DFT results

We ran HSE06 on BeCu₂GeSe₄ in I4̄ and found that its calculated direct band gap is 1.607 eV. We ran MACE-MPA-0 (machine-learned potential) on HfTa₇ in P4/mmm and found that its volume per atom is 19 A^3/atom. We ran PBEsol on InGaF₆ in R3̄ and found that its bulk modulus K is 28 GPa. When Zn₂InSb₂ in I4/mmm (under biaxial strain of +2.4% in the (110) plane) is calculated with HSE06, the volume per atom is 26 A^3/atom. When W₂Ti₃C₅ in R3̄m is calculated with PBEsol, the DOS within ~0.2 eV of EF is 0.289 states/eV per atom. When Cs4Cu2PBi in Amm2 is calculated with r²SCAN, the ΔHf is -0.4 eV atom⁻¹. We ran HSE06 on K₂Zn₃Cd₅P₂As₄ in Fmm2 and found that its calculated direct band gap is 0.896 eV. When CsRbNiH₄ in I4̄m2 (in the CsRbPdH₄ lattice) is calculated with HSE06, the average electron effective mass is 0.71 m₀. We ran MS1 on SbN₉ in R3̄ (at a pressure of 2 GPa) and found that its strong optical absorption onset E_onset at 10 μm⁻¹ is 3.830 eV, its reflectance at 589 nm is 16.50 %, its index of refraction at 589 nm is 2.368, its optical constant k at λ = 589 nm is 0.000, its index of refraction at 193 nm is 1.815 and its optical constant k at λ = 193 nm is 2.161. We ran r²SCAN on Pt₅ZnP in P4/mmm (at a pressure of 5 GPa) and found that its unit-cell parameter a is 3.867 Å, its c-axis lattice parameter is 6.896 Å, its mass density is 17.26 g/cm³, its mean nearest-neighbour (NN) spacing is 2.505 Å, its d_min(Pt–first shell) is 2.413 Å and its longest Pt–X distance (X = first-shell neighbor) is 2.785 Å. We ran r2SCAN+rVV10 on 1T-SiTe2 in P-3m1 and found that its volume per atom is 28 A^3/atom. We ran HSE06 on TiMo₄Ge₃ in I4/mmm (in the TiRu₄Ge₃ lattice) and found that its elastic stiffness constant C33 is 377.0 GPa, its elastic stiffness constant C44 is 165.0 GPa, its Poisson's ratio (Voigt–Reuss–Hill average) is 0.375, its polycrystalline P-wave velocity is 6.589 km/s, its aggregate shear-wave velocity VS is 2.948 km/s and its Debye temperature derived from elastic moduli is 415.9 K. We ran HSE06 on FePd₂Ni in P2/m and found that its DOS within ~0.2 eV of EF is 0.305 states/eV per atom, its spin polarization near the Fermi level is -33.26 % and its largest local magnetic moment (spin contribution) is 3.449 μ_B. When La3NbO7 in Cmcm (+3.6% shear strain between [001] and [100]) is calculated with MS1, the calculated band gap is 3.4 eV. When unstrained La3NbO7 (phase not stated) is measured, the band gap is 3.9 eV (powder). When IrCo₂PdGa₄ in C2 is calculated with SevenNet-0 (machine-learned potential) (remark: doubtful: this method may have relaxed the cell to another structure than the given one), the GH is 16.78 GPa and the aggregate Young's modulus Y (VRH) is 48.56 GPa. We ran PBEsol on RbTaCl₆ in C2/m (remark: doubtful: it relaxed to a cell whose proportions differ from the given one's by over 8%) and found that its bulk modulus K is 11 GPa. We ran HSE06 on MnCoPd₂Ni₂ in P2/m (uniaxial strain ε = -0.75% along [010]) and found that its calculated band gap is 0.0 eV. We ran HSE06 on calcite-type GaBO₃ and found that its strong optical absorption onset E_onset at 10 μm⁻¹ is 8.011 eV, its reflectance at 589 nm is 7.502 %, its index of refraction at 589 nm is 1.754, its optical constant k at λ = 589 nm is 0.000, its index of refraction at 193 nm is 1.994 and its optical constant k at λ = 193 nm is 0.034. When WNiAl in Cmmm is calculated with r²SCAN, the ΔHf is -0.2 eV atom⁻¹. We ran MS0 on Zn₆S₃Se₂Te in R3m and found that its hole effective mass mh* harmonically averaged over directions is 0.308 m₀. We ran HSE06 on Ag₂SiS₃ in Cmc2₁ and found that its ΔHf is -0.5 eV atom⁻¹. We ran r²SCAN on Ba₃SiBr₂ in Immm and found that its volume per atom is 39 A^3/atom. We ran r²SCAN on Sr₂AgCd in P2₁/m and found that its volume per atom is 34 A^3/atom. When Mg2SbAs3 in Cmc21 is calculated with r²SCAN, the average electron effective mass is 0.39 m₀. When MgTiFe₄ in F4̄3m (uniaxial strain ε = +0.5% along [111]) is calculated with SevenNet-0 (machine-learned potential), the strain energy per atom is 0.191 meV atom⁻¹ and the stress along the uniaxial loading direction (positive for tension) is 0.948 GPa. When Sr₂Ge₃S₈ in C2/m is calculated with B3LYP, the calculated direct band gap is 1.874 eV. We ran MACE-MPA-0 (machine-learned potential) on Ag₂Cr₂TiSe₆ in P3̄1m and found that its GH is 9.70 GPa, its aggregate Young's modulus Y (VRH) is 27.52 GPa, its elastic stiffness constant C11 is 87.58 GPa, its elastic stiffness constant C12 is 40.49 GPa, its elastic stiffness constant C13 is 46.38 GPa and its elastic stiffness constant C33 is 69.08 GPa. We ran PBEsol on CaNbO₃ in Pm3̄m (in the CaVO₃ lattice) and found that its DOS within ~0.2 eV of EF is 0.188 states/eV per atom. When Sr₂Zn₃Al₅ in P4̄m2 (under biaxial strain of +1.5% in the (110) plane) is calculated with LAK (remark: doubtful), the DOS within ~0.2 eV of EF is 0.328 states/eV per atom. We ran r²SCAN on Ba₂LaAu in Pmmn and found that its mass density is 5.636 g/cm³, its mean nearest-neighbour (NN) spacing is 3.156 Å, its unit-cell parameter a is 4.206 Å, its b is 11.58 Å, its c-axis lattice parameter is 7.385 Å and its average of the 2 shortest interatomic distances from the La site is 2.940 Å. When Fe₅B₂ in Cmmm is calculated with SevenNet-0 (machine-learned potential), the volume per atom is 10 A^3/atom. When Ti₂Cu₃ in I4/mmm (ε_biax = +1% in the (001) plane, all other strains zero) is calculated with PBEsol, the net magnetization is 0.1 μB/atom.